First-principles data

An Al vacancy in alpha-zinc thioaluminate was studied in r2SCAN with HSE06 band edges (remark: further charges may be stable), where its unpaired electrons (charge +3) equals 0.00, its unpaired electrons (charge +2) equals 1, its unpaired electrons (charge +1) equals 0.00, its unpaired electrons (charge -1) equals 0.00, its unpaired electrons (charge -2) equals 1 and its unpaired electrons (charge -3) equals 0.00.

Within r2SCAN+rVV10 with HSE06 band edges, Ba vacancy in Ba5SnTe6 (space group C2/m) (site 2a at 0 0 0) (remark: further charges may be stable) is found to have a unpaired electrons (charge +4) of 0.00, a unpaired electrons (charge +2) of 0.00, a unpaired electrons (charge -1) of 1 and a unpaired electrons (charge -2) of 0.00.

N vacancy in C10H6N2O4 (space group P-1) (site 2i at 0.42 0.03 0.19) was studied in r2SCAN+rVV10 with HSE06 band edges, where its unpaired electrons (charge +1) equals 0.00, its unpaired electrons (charge 0) equals 1 and its unpaired electrons (charge -1) equals 0.00.

Pt vacancy in Hf2ZrPt4Sb4 (space group I-42m) was studied in r2SCAN with HSE06 band edges, where its unpaired electrons (charge 0) equals 0.00 and its unpaired electrons (charge -1) equals 1.

Within r2SCAN+rVV10 with HSE06 band edges, a Sr vacancy in cubic Sr3BiN (space group Pm-3m) (remark: further charges may be stable) is found to have a unpaired electrons (charge +1) of 1 and a unpaired electrons (charge -2) of 0.00.

Bi vacancy in rhombohedral BiAlO3 (space group R3c) was studied in r2SCAN with HSE06 band edges, where its unpaired electrons (charge -2) equals 1 and its unpaired electrons (charge -3) equals 0.00.

Within r2SCAN with HSE06 band edges, a Li interstitial in monoclinic Ti(SeO3)2 (space group P21/c) (remark: further charges may be stable) is found to have a unpaired electrons (charge +1) of 0.00 and a unpaired electrons (charge 0) of 1.

Within r2SCAN with HSE06 band edges, F-site S in orthorhombic potassium calcium fluoride (space group Pnma) (site 8d at 0.21 0.54 0.71) (remark: further charges may be stable) is found to have a unpaired electrons (charge +3) of 0.00, a unpaired electrons (charge +2) of 1, a unpaired electrons (charge +1) of 0.00, a unpaired electrons (charge 0) of 1 and a unpaired electrons (charge -1) of 0.00.

Within r2SCAN with HSE06 band edges, Si on the Al site in monoclinic Al2Si2O7 (space group C2/c) is found to have a unpaired electrons (charge +1) of 0.00, a unpaired electrons (charge 0) of 1, a unpaired electrons (charge -1) of 0.00, a unpaired electrons (charge -2) of 1 and a unpaired electrons (charge -3) of 0.00.

An O vacancy in rhombohedral Ba3Al(BO3)3 (space group R-3) (site 18f at 0.04 0.14 0.38) was studied in r2SCAN with HSE06 band edges, where its unpaired electrons (charge +2) equals 0.00, its unpaired electrons (charge 0) equals 0.00, its unpaired electrons (charge -1) equals 1 and its unpaired electrons (charge -2) equals 0.00.

Interstitial W in W2MoSe6 (space group P-6m2) was studied in r2SCAN+rVV10 with HSE06 band edges, where its unpaired electrons (charge +3) equals 3, its unpaired electrons (charge +2) equals 2, its unpaired electrons (charge +1) equals 1 and its unpaired electrons (charge 0) equals 0.00.

Al-site Mg in tetragonal Ag2AlBSe4 (space group I-4) was studied in r2SCAN with HSE06 band edges, where its unpaired electrons (charge 0) equals 1 and its unpaired electrons (charge -1) equals 0.00.

Within r2SCAN with HSE06 band edges, Ni on Ge's site in Be2Ge2As3P (space group C2) is found to have a unpaired electrons (charge 0) of 0.00, a unpaired electrons (charge -1) of 3 and a unpaired electrons (charge -2) of 2.

Rh vacancy in BaRh2Si9 (space group C2/c) (site 4e at 0 0.57 0.25) was studied in r2SCAN with HSE06 band edges (remark: further charges may be stable), where its unpaired electrons (charge 0) equals 1 and its unpaired electrons (charge -1) equals 0.00.

Within r2SCAN with HSE06 band edges, B-site Be in monoclinic NaPbB5O9 (space group P21/c) (site 4e at 0.33 0.11 0.73) is found to have a unpaired electrons (charge +1) of 0.00, a unpaired electrons (charge 0) of 1 and a unpaired electrons (charge -1) of 0.00.

Within r2SCAN+rVV10 with HSE06 band edges, interstitial O in stibioclaudetite (SbAsO3) (space group P21/c) is found to have a unpaired electrons (charge +2) of 0.00, a unpaired electrons (charge +1) of 1, a unpaired electrons (charge 0) of 0.00 and a unpaired electrons (charge -2) of 0.00.

Within r2SCAN with HSE06 band edges, C on O's site in SrSiO3 (space group Pm-3m) (remark: further charges may be stable) is found to have a unpaired electrons (charge +4) of 0.00, a unpaired electrons (charge 0) of 2, a unpaired electrons (charge -1) of 1 and a unpaired electrons (charge -2) of 0.00.

Within r2SCAN with HSE06 band edges, a F vacancy in monoclinic LiTiF5 (space group C2/c) (site 8f at 0.03 0.26 0.46) (remark: further charges may be stable; Its formation energy is below zero at every Fermi level, so either the crystal takes up this defect in bulk, or a competing phase that would limit it isn't listed) is found to have a unpaired electrons (charge +1) of 0.00 and a unpaired electrons (charge 0) of 1.

Within r2SCAN with HSE06 band edges, O-site F in orthorhombic Dy2OS2 (space group Pnma) (remark: further charges may be stable) is found to have a unpaired electrons (charge +1) of 0.00 and a unpaired electrons (charge 0) of 1.

Within r2SCAN with HSE06 band edges, a Zn vacancy in monoclinic Zn4V2O9 (space group P21) (site 2a at 0.26 0.38 0.74) (remark: further charges may be stable) is found to have a unpaired electrons (charge +2) of 2, a unpaired electrons (charge 0) of 0.00 and a unpaired electrons (charge -2) of 0.00.

La on Ti's site in La2TiO5 (space group Pnma) was studied in r2SCAN with HSE06 band edges, where its unpaired electrons (charge +2) equals 1, its unpaired electrons (charge +1) equals 0.00, its unpaired electrons (charge 0) equals 1 and its unpaired electrons (charge -1) equals 0.00.

Sc-site Mg in trigonal FrSc(SeO4)2 (space group P-3) was studied in r2SCAN with HSE06 band edges (remark: further charges may be stable), where its unpaired electrons (charge 0) equals 1 and its unpaired electrons (charge -1) equals 0.00.

Interstitial O in tetragonal Ca2Ge7O16 (space group P-4b2) was studied in r2SCAN with HSE06 band edges, where its unpaired electrons (charge +2) equals 2, its unpaired electrons (charge +1) equals 1, its unpaired electrons (charge 0) equals 0.00 and its unpaired electrons (charge -2) equals 0.00.

Sn on the Ta site in thoreaulite (SnTa2O6) was studied in r2SCAN with HSE06 band edges (remark: further charges may be stable), where its unpaired electrons (charge 0) equals 1 and its unpaired electrons (charge -1) equals 0.00.

B-site Si in monoclinic BaBi2B4O10 (space group P21/c) (site 4e at 0.22 0.58 0.33) was studied in r2SCAN with HSE06 band edges, where its unpaired electrons (charge +1) equals 0.00, its unpaired electrons (charge 0) equals 1 and its unpaired electrons (charge -1) equals 0.00.

Within r2SCAN with HSE06 band edges, F-site S in PbCl2-type calcium fluoride (site 4c at 0.48 0.25 0.84) (remark: further charges may be stable) is found to have a unpaired electrons (charge +3) of 0.00, a unpaired electrons (charge +2) of 1, a unpaired electrons (charge +1) of 0.00, a unpaired electrons (charge 0) of 1 and a unpaired electrons (charge -1) of 0.00.

Within r2SCAN with HSE06 band edges, an Al vacancy in monoclinic Ag2Al2TeS3 (space group C2) is found to have a unpaired electrons (charge -3) of 0.00.

Be vacancy in LiBeN (space group P21/c) was studied in r2SCAN with HSE06 band edges, where its unpaired electrons (charge +3) equals 1, its unpaired electrons (charge +2) equals 0.00, its unpaired electrons (charge 0) equals 2, its unpaired electrons (charge -1) equals 1 and its unpaired electrons (charge -2) equals 0.00.

S-site F in hexagonal Dy3AgGeS7 (space group P63) (site 6c at 0.11 0.28 0.94) was studied in r2SCAN with HSE06 band edges, where its unpaired electrons (charge +1) equals 0.00, its unpaired electrons (charge 0) equals 1 and its unpaired electrons (charge -1) equals 0.00.

N on the S site in hexagonal β-copper thiocyanate was studied in r2SCAN with HSE06 band edges, where its unpaired electrons (charge 0) equals 1 and its unpaired electrons (charge -1) equals 0.00.

Within r2SCAN with HSE06 band edges, O vacancy in La2As4O9 (space group P-1) (site 2i at 0.15 0.6 0.64) (remark: further charges may be stable) is found to have a unpaired electrons (charge +2) of 0.00, a unpaired electrons (charge 0) of 0.00, a unpaired electrons (charge -1) of 1 and a unpaired electrons (charge -2) of 0.00.

Sb on Si's site in beta-Si3N4 (space group P63/m) was studied in r2SCAN with HSE06 band edges, where its unpaired electrons (charge +1) equals 0.00, its unpaired electrons (charge -1) equals 0.00, its unpaired electrons (charge -2) equals 1 and its unpaired electrons (charge -3) equals 0.00.